Calculated properties

Within r²SCAN+rVV10, a (0 1 4̄)-oriented NbSbF₁₀ surface (P1̄) is found to have a surface energy γ of 0.1 J/m2.

Within r2SCAN, the (107) surface of Ta9Ir8AuGa2Ge7 (I-4m2) (remark: may be polar) is found to have a surface energy γ of 2.3 J/m2.

Within r2SCAN, VCuCs₂Te₃S (P1̄) is found to have a max. principal κL (300 K, BTE, r2SCAN) of 0.38 W/m·K.

The (11-24) surface of Sc2Si2Se (P-6m2) was studied in r2SCAN, where its surface energy γ equals 0.8 J/m2.

Within r²SCAN+rVV10, WIn₂N₄ (Fd3̄m) (temperature: 300, grain: 20) is found to have a lattice thermal conductivity along the c axis at room temperature (BTE, r2SCAN) of 22.08 W/m·K.

Within r2SCAN, Ni2B (I4/mcm) is found to have a net magnetization of 0.0 μ_B/atom.

Within r²SCAN+U, the (10-14) surface of MgFe2PtO6 (R3) (remark: may be polar) is found to have a surface energy γ of 1.6 J/m2.

Within r2SCAN, Sr4Al7Ge16 (P-43n) is found to have a formation energy from the elements of -0.3 eV atom⁻¹.

Within r2SCAN, SnBaK₂SeS₃ (Cc) is found to have a formation energy from the elements of -1.4 eV atom⁻¹.

Within HSE06, BiAsTeSeS (R3m) is found to have a calculated Eg of 0.6 eV.

In the lab, TiAl3 (I4/mmm) shows a density of 3.4 g/cm³. Within r2SCAN, L12 TiAl3 (Pm-3m) is found to have a ρ_calc of 3.45 g/cm³, a cohesive energy Ec of 4.27 eV atom⁻¹ and a DOS at EF of 0.553 per eV per atom.

Within Boltzmann equation in PET-MAD, on a structure that the potential relaxed and DFT didn't, Mg₂SbN₃ (C2/m) (temperature: 300) is found to have an average κL at room temperature (MLIP, BTE) of 13.72 W/m·K, a largest eigenvalue of the κl tensor at room temperature (MLIP + BTE) of 14.72 W/m·K, a LTC in the most thermally resistive direction at room temperature from the phonon Boltzmann equation with MLIP force constants of 12.79 W/m·K, a ratio of maximum to minimum directional lattice thermal conductivity at room temperature from the Boltzmann transport equation with a machine learning interatomic potential of 1.15, an isotropic average of κl at room temperature in the absence of isotopic disorder (MLFF-based Boltzmann transport calculation) of 13.93 W/m·K and a MLIP-predicted mean relative line width of the phonon modes at room temperature from the Peierls-Boltzmann equation of 1.40 %.

Within r2SCAN, CuPd₄H₂ (Immm) is found to have a calculated Eg of 0.0 eV.

AlCr(BO3)2 (R-3) (temperature: 300, mass of: Al, mass: 52.0) was studied in Boltzmann equation in r²SCAN+U, with Al's mass set to 52, where its average frequency-normalised phonon broadening at room temperature from Boltzmann transport in r2SCAN+U with a modified mass for one element equals 0.64 %, its interband tunnelling share of the lattice thermal conductivity at room temperature (Boltzmann equation, r²SCAN+U, modified mass for one element) equals 0.85 %, its relative contribution of four-phonon processes to the scattering of heat-carrying modes at room temperature, from the r²SCAN+U Boltzmann transport equation with the atomic mass of one element modified equals 2.2 % and its Λ50 at room temperature (phonon BTE, r2SCAN+U, mass of one element changed) equals 63.7 nm.

Within r2SCAN, Nb₂MgO₄ (Pbcn) is found to have a ρ_calc of 5.83 g/cm³, an energy above the lowest-energy combination of other phases of -6 meV per atom and a cohesive energy Ec of 6.45 eV atom⁻¹.

Within r²SCAN+rVV10, tetradymite-type Bi2Te2Se (R-3m) is found to have an atomic volume of 33 Å³ per atom.

BeCaO₂ (I4̄2d) was studied in r2SCAN, where its atomic volume equals 10 Å³ per atom.

Al₂TaHf₃C₂ (P3m1) was studied in r2SCAN, where its elastic shear modulus equals 119 GPa and its E-modulus equals 286 GPa.

Within Boltzmann equation in PET-MAD, on a structure that the potential relaxed and DFT didn't, with Ga's mass set to 50.9, Al₃Ga₂Y₃O₁₂ (Ia3̄d) (temperature: 300, mass of: Ga, mass: 50.9) is found to have a relative coherence contribution to the lattice thermal conductivity at room temperature (BTE, machine-learned potential, mass of one element modified) of 12.17 %, a proportion of heat-carrying phonon scattering due to 4-phonon interactions at room temperature (Peierls-Boltzmann equation, machine-learning force field, one element assigned a different mass) of 2.8 %, a Λ50 at room temperature (phonon BTE, MLIP, mass of one element changed) of 149.7 nm, an a-axis phonon thermal conductivity κph at room temperature (Boltzmann transport, machine-learned force field, one element's mass artificially changed) of 8.74 W/m·K, a κph,b (300 K, BTE with an ML potential, modified mass for one atomic species) of 8.74 W/m·K and a lattice thermal conductivity along the c axis at room temperature (BTE, machine-learning potential) with the atomic mass of one element changed of 8.74 W/m·K.

Within r2SCAN, Ga2SnGe5 (P-42m) is found to have a ρ_calc of 5.28 g/cm³, an energy above the lowest-energy combination of other phases of 89 meV per atom, a cohesive energy Ec of 3.44 eV atom⁻¹ and a DOS at EF of 0.44 per eV per atom.

The (011) surface of NaSrCaGeN3 (C2/m) was studied in r2SCAN, where its surface energy γ equals 0.9 J/m2.

Nb₂Ba₅O₉ (I4/mmm) was studied in r2SCAN, where its calculated Eg equals 0.0 eV.

Within r2SCAN, ZnB2O4 (I-4) is found to have an atomic volume of 8 Å³ per atom.

The (112) surface of NiSc6N4 (I4/mmm) (no spin) was studied in r2SCAN, where its workfunction equals 2.7 eV.